Within OFR2, Au₂MgY (space group P4/mmm) is found to have an atomic volume of 19.9 Å³ per atom.